Calculated properties

At the transition-state theory on PBEsol level, a single Co adatom on Al(111) with Mn in a quarter of its top layer (remark: not checked against measurements; the adatom is metastable, as it's lower once it enters or rearranges the surface; the adatom is partly embedded, or the surface buckles under it; functionals disagree on its spin; the added element's arrangement is assumed; the prefactor is assumed, and may be tenfold off) shows an exchange frequency per pathway with a surface atom at 25 °C of 1.7e+10 s⁻¹, an exchange frequency per pathway with a surface atom at 100 °C of 6.9e+10 s⁻¹ and an exchange frequency per pathway with a surface atom at 250 °C of 3.7e+11 s⁻¹.
At the transition-state theory on RPBE with r²SCAN+rVV10's prefactor level, one tungsten adatom on a 1×1 commensurate platinum overlayer two atomic layers thick on Ir(111) (remark: not checked against measurements; the added element's arrangement is assumed; the prefactor is assumed, and may be tenfold off) shows an exchange frequency per pathway with a surface atom at 25 °C of 160 s⁻¹, an exchange frequency per pathway with a surface atom at 100 °C of 20000 s⁻¹, an exchange frequency per pathway with a surface atom at 250 °C of 4.9e+06 s⁻¹ and an exchange frequency per pathway with a surface atom at 400 °C of 1e+08 s⁻¹.
At the transition-state theory on r²SCAN+rVV10 with RPBE's prefactor level, a single Ge adatom on Ni(100) (remark: this method missed its lab check on barriers; the prefactor is assumed, and may be tenfold off) shows an exchange frequency per pathway with a surface atom at 25 °C of 1.1e-06 s⁻¹, an exchange frequency per pathway with a surface atom at 100 °C of 0.0058 s⁻¹, an exchange frequency per pathway with a surface atom at 250 °C of 100 s⁻¹ and an exchange frequency per pathway with a surface atom at 400 °C of 22000 s⁻¹.
At the transition-state theory on r²SCAN+rVV10 with RPBE's prefactor level, one adsorbed Pb atom on an Fe(100) substrate (remark: this method missed its lab check on barriers; the prefactor is assumed, and may be tenfold off) shows an exchange frequency per pathway with a surface atom at 25 °C of 3.3e-07 s⁻¹, an exchange frequency per pathway with a surface atom at 100 °C of 0.0021 s⁻¹, an exchange frequency per pathway with a surface atom at 250 °C of 45 s⁻¹ and an exchange frequency per pathway with a surface atom at 400 °C of 11000 s⁻¹.
According to transition-state theory on PBEsol with r²SCAN+rVV10's prefactor, a single W adatom on Ag(100) (remark: the same calculation in r2SCAN+rVV10 missed its lab check on barriers; the prefactor is assumed, and may be tenfold off) has an exchange frequency per pathway with a surface atom at 25 °C of 180000 s⁻¹, an exchange frequency per pathway with a surface atom at 100 °C of 4.9e+06 s⁻¹, an exchange frequency per pathway with a surface atom at 250 °C of 2.1e+08 s⁻¹ and an exchange frequency per pathway with a surface atom at 400 °C of 1.6e+09 s⁻¹.